monoclinic Cr2SBr2 (space group C2/c)
functional: a learned potential, which relaxed it where DFT didn't
V (MLIP-relaxed): 22.51 Å^3/atom
MLIP formation energy of the MLIP-relaxed structure: -0.806 eV per atom
energy above the hull after geometry optimization with a machine-learning force field alone: 89 meV per atom

trigonal Fe2C2O7 (space group P-3)
functional: the learned potential PET-OMATPES, at its own relaxed structure and not DFT's
V (MLIP-relaxed): 14.07 Å^3/atom
MLIP formation energy of the MLIP-relaxed structure: -1.345 eV per atom
energy above the hull after geometry optimization with a machine-learning force field alone: 39 meV per atom

orthorhombic HoPd5Cu2 (space group Immm)
functional: the learned potential PET-OMat, at its own relaxed structure and not DFT's
V (MLIP-relaxed): 15.68 Å^3/atom
MLIP formation energy of the MLIP-relaxed structure: -0.417 eV per atom
energy above the hull after geometry optimization with a machine-learning force field alone: 99 meV per atom

monoclinic K2Au7As4 (space group C2)
functional: the learned potential PET-MAD, at its own relaxed structure and not DFT's
V (MLIP-relaxed): 27.10 Å^3/atom
MLIP formation energy of the MLIP-relaxed structure: -0.221 eV per atom
energy above the hull after geometry optimization with a machine-learning force field alone: 32 meV per atom

tetragonal CaFe2N2 (space group I41/amd)
functional: the learned potential PET-OMATPES, at its own relaxed structure and not DFT's
V (MLIP-relaxed): 13.77 Å^3/atom
MLIP formation energy of the MLIP-relaxed structure: -0.169 eV per atom
energy above the hull after geometry optimization with a machine-learning force field alone: 284 meV per atom

hexagonal Gd2Ir9B (space group P6/mmm)
functional: a learned potential, which relaxed it where DFT didn't
V (MLIP-relaxed): 16.16 Å^3/atom
MLIP formation energy of the MLIP-relaxed structure: -0.352 eV per atom
energy above the hull after geometry optimization with a machine-learning force field alone: 120 meV per atom

hexagonal HfTaTc4 (space group P63mc)
functional: the learned potential PET-MAD, at its own relaxed structure and not DFT's
V (MLIP-relaxed): 16.19 Å^3/atom
MLIP formation energy of the MLIP-relaxed structure: -0.278 eV per atom
energy above the hull after geometry optimization with a machine-learning force field alone: 144 meV per atom

orthorhombic LuCoSi2 (space group Cmcm)
functional: a learned potential, which relaxed it where DFT didn't
V (MLIP-relaxed): 14.80 Å^3/atom
MLIP formation energy of the MLIP-relaxed structure: -0.687 eV per atom
energy above the hull after geometry optimization with a machine-learning force field alone: 56 meV per atom

cubic CaAl2O4 (space group Fd-3m)
functional: the learned potential PET-MAD, at its own relaxed structure and not DFT's
V (MLIP-relaxed): 10.75 Å^3/atom
MLIP formation energy of the MLIP-relaxed structure: -3.185 eV per atom
energy above the hull after geometry optimization with a machine-learning force field alone: 136 meV per atom

orthorhombic LiLaVO4 (space group I212121)
functional: a learned potential, which relaxed it where DFT didn't
V (MLIP-relaxed): 12.76 Å^3/atom
MLIP formation energy of the MLIP-relaxed structure: -2.908 eV per atom
energy above the hull after geometry optimization with a machine-learning force field alone: 146 meV per atom

monoclinic CrNbCl2F4 (space group C2/c)
functional: the learned potential PET-OMATPES, at its own relaxed structure and not DFT's
V (MLIP-relaxed): 21.63 Å^3/atom
MLIP formation energy of the MLIP-relaxed structure: -2.501 eV per atom
energy above the hull after geometry optimization with a machine-learning force field alone: 77 meV per atom

ScPtH (space group P-6m2)
functional: a learned potential, which relaxed it where DFT didn't
V (MLIP-relaxed): 13.50 Å^3/atom
MLIP formation energy of the MLIP-relaxed structure: -0.489 eV per atom
energy above the hull after geometry optimization with a machine-learning force field alone: 451 meV per atom

hexagonal Ti8Ni9Be2 (space group P-6m2)
functional: the learned potential PET-OMATPES, at its own relaxed structure and not DFT's
V (MLIP-relaxed): 12.45 Å^3/atom
MLIP formation energy of the MLIP-relaxed structure: -0.384 eV per atom
energy above the hull after geometry optimization with a machine-learning force field alone: 21 meV per atom

monoclinic CuScTeSe3 (space group P21)
functional: the learned potential PET-MAD, at its own relaxed structure and not DFT's
V (MLIP-relaxed): 23.70 Å^3/atom
MLIP formation energy of the MLIP-relaxed structure: -0.704 eV per atom
energy above the hull after geometry optimization with a machine-learning force field alone: 189 meV per atom

orthorhombic Ti2OF4 (space group Immm)
functional: a learned potential, which relaxed it where DFT didn't
V (MLIP-relaxed): 11.74 Å^3/atom
MLIP formation energy of the MLIP-relaxed structure: -3.378 eV per atom
energy above the hull after geometry optimization with a machine-learning force field alone: 93 meV per atom

monoclinic Cs3AsF6 (space group C2/m)
functional: the learned potential PET-MAD, at its own relaxed structure and not DFT's
V (MLIP-relaxed): 22.56 Å^3/atom
MLIP formation energy of the MLIP-relaxed structure: -2.644 eV per atom
energy above the hull after geometry optimization with a machine-learning force field alone: 75 meV per atom

TaNb2WSe2 (space group P4mm)
functional: the learned potential PET-MAD, at its own relaxed structure and not DFT's
V (MLIP-relaxed): 19.05 Å^3/atom
MLIP formation energy of the MLIP-relaxed structure: -0.545 eV per atom
energy above the hull after geometry optimization with a machine-learning force field alone: 93 meV per atom

monoclinic NaNi2P2 (space group C2/m)
functional: the learned potential PET-OMATPES, at its own relaxed structure and not DFT's
V (MLIP-relaxed): 16.19 Å^3/atom
MLIP formation energy of the MLIP-relaxed structure: -0.502 eV per atom
energy above the hull after geometry optimization with a machine-learning force field alone: 54 meV per atom

monoclinic Ba2Mn2SnAs3 (space group Pm)
functional: a learned potential, which relaxed it where DFT didn't
V (MLIP-relaxed): 26.52 Å^3/atom
MLIP formation energy of the MLIP-relaxed structure: -0.799 eV per atom
energy above the hull after geometry optimization with a machine-learning force field alone: 56 meV per atom

LaCuP (space group I41md)
functional: the learned potential PET-MAD, at its own relaxed structure and not DFT's
V (MLIP-relaxed): 19.95 Å^3/atom
MLIP formation energy of the MLIP-relaxed structure: -1.113 eV per atom
energy above the hull after geometry optimization with a machine-learning force field alone: 97 meV per atom

tetragonal Sr3Ta2V2O12 (space group P4/mmm)
functional: the learned potential PET-OMATPES, at its own relaxed structure and not DFT's
V (MLIP-relaxed): 12.50 Å^3/atom
MLIP formation energy of the MLIP-relaxed structure: -3.115 eV per atom
energy above the hull after geometry optimization with a machine-learning force field alone: 19 meV per atom

tetragonal Ba2TiAsO2 (space group P4/mmm)
functional: a learned potential, which relaxed it where DFT didn't
V (MLIP-relaxed): 19.78 Å^3/atom
MLIP formation energy of the MLIP-relaxed structure: -2.268 eV per atom
energy above the hull after geometry optimization with a machine-learning force field alone: 174 meV per atom

rhombohedral Ti2Pt2AlSb (space group R3m)
functional: a learned potential, which relaxed it where DFT didn't
V (MLIP-relaxed): 18.55 Å^3/atom
MLIP formation energy of the MLIP-relaxed structure: -0.886 eV per atom
energy above the hull after geometry optimization with a machine-learning force field alone: -28 meV per atom

monoclinic Na2Pb2Fe5O11 (space group C2)
functional: a learned potential, which relaxed it where DFT didn't
V (MLIP-relaxed): 15.94 Å^3/atom
MLIP formation energy of the MLIP-relaxed structure: -1.441 eV per atom
energy above the hull after geometry optimization with a machine-learning force field alone: 199 meV per atom